DFT results

a calculation of effective masses (r2SCAN on HSE06's structure, without spin-orbit coupling) run on Bi2O3 (space group Pccn, no. 56) finished: vertical energy spacing from the valence band edge to the next band below = 0.22 eV
a calculation of effective masses (r2SCAN on HSE06's structure, without spin-orbit coupling) run on Ga(SeO4)F (space group C2/c, no. 15) finished: vertical energy spacing from the valence band edge to the next band below = 0.33 eV
a calculation of effective masses (r2SCAN on HSE06's structure, without spin-orbit coupling) run on weberite-type Ca2Sb2O7 finished: vertical energy spacing from the valence band edge to the next band below = 0.29 eV
a calculation of effective masses (r2SCAN on HSE06's structure, without spin-orbit coupling) run on Na2AgPO4 (space group Pmn2_1, no. 31) finished: vertical energy spacing from the valence band edge to the next band below = 0.04 eV
a calculation of effective masses (r2SCAN on HSE06's structure, without spin-orbit coupling) run on LiGaO2 (space group P4_12_12, no. 92) finished: vertical energy spacing from the valence band edge to the next band below = 0.09 eV
a calculation of effective masses (r2SCAN on HSE06's structure, without spin-orbit coupling) run on LiMg2GeO3N (space group Pmn2_1, no. 31) finished: vertical energy spacing from the valence band edge to the next band below = 0.00 eV
a calculation of effective masses (r2SCAN on HSE06's structure, without spin-orbit coupling) run on GeTa8TeO25 (space group I-4, no. 82) finished: vertical energy spacing from the valence band edge to the next band below = 0.17 eV
a calculation of effective masses (r2SCAN on HSE06's structure, without spin-orbit coupling) run on SnP2O7 (space group P2_12_12_1, no. 19) finished: vertical energy spacing from the valence band edge to the next band below = 0.04 eV